Calculated properties

Crystal & Symmetry & System & Theory & Remark & Surface energy [J/m²] \\
\hline
Ti$_6$PtGe$_2$ & No. 189 & (10-10) surface, 18.6 Å thick film & LDA & doubtful: it includes the strain energy of another functional's geometry & 2.5 \\